MoSeTe (P-6m2) by LDA (remark: doubtful) => electron effective mass 0.47 m_e
Hf2ZrTiO8 (P-4m2), 1 + 1 superlattice by PBEsol => electron effective mass 1.25 m_e
BaSrZrSnO6 (Pmm2), 2 + 2 superlattice by PBE => electron effective mass 0.40 m_e
BaCaNCl (#160) by PBE+D3(BJ) => electron effective mass 0.74 m_e
ordered Sn$_{0.5}$Si$_{0.25}$Ge$_{0.25}$C (#156), superlattice, 2/2 stacking by PBEsol => electron effective mass 0.34 m_e
Pb3CdSe4 (R-3m) by PBE => electron effective mass 0.13 m_e
ordered Ge$_{0.5}$Si$_{0.5}$O$_2$ (#4) by RPBE => electron effective mass 0.67 m_e
ordered Zn$_{0.5}$Hg$_{0.5}$S (#31) by PBEsol => electron effective mass 0.08 m_e
cubic LaGaO$_3$ by r²SCAN => electron effective mass 0.58 m_e
PbFCl-type BaFI by PBEsol => electron effective mass 0.46 m_e
ordered CaTe$_{0.5}$Se$_{0.5}$ (#129), superlattice, 4/4 stacking by PBE (remark: doubtful) => electron effective mass 0.33 m_e
ordered Hf$_{0.5}$Zr$_{0.5}$SnS$_2$Se$_2$ (#156), superlattice, 2/2 stacking by rev-vdW-DF2 => electron effective mass 0.59 m_e
ordered Al$_{0.5}$Ga$_{0.5}$P (#115), superlattice, 4/4 stacking by PBEsol+D3(BJ) => electron effective mass 0.36 m_e
ZnSnO2 (P4/nmm), 2 + 2 superlattice by LDA => electron effective mass 0.31 m_e
Sn4SSeTe2 (Pm) by rev-vdW-DF2 => electron effective mass 0.21 m_e
MgSiO3 (C2/m) by PBE => electron effective mass 0.38 m_e
ordered Cd$_{0.5}$Mg$_{0.25}$Zn$_{0.25}$O (#115), superlattice, 1/1 stacking by BLYP => electron effective mass 0.15 m_e
SrCaNCl (#160) by PBE+D3(BJ) => electron effective mass 0.64 m_e
RbAgY$_2$F$_8$ (#11), superlattice, 2/2 stacking by PBEsol => electron effective mass 0.87 m_e
SbAsSSeI$_2$ (#4), superlattice, 2/2 stacking by mBJ => electron effective mass 0.37 m_e
LaYBr$_6$ (#174) by PBEsol (remark: doubtful) => electron effective mass 1.47 m_e
PbCdSeS (#160) by r²SCAN => electron effective mass 0.22 m_e
ordered Cd$_{0.75}$Zn$_{0.25}$Te$_{0.25}$S$_{0.25}$Se$_{0.5}$ (#6), superlattice, 1/1 stacking by PBEsol (remark: doubtful: the cells may differ in a second way, such as a distortion that only some of them made, so their differences needn't come from the stated change) => electron effective mass 0.08 m_e
ordered Mg$_{0.25}$Cd$_{0.75}$S (#215) by WC => electron effective mass 0.15 m_e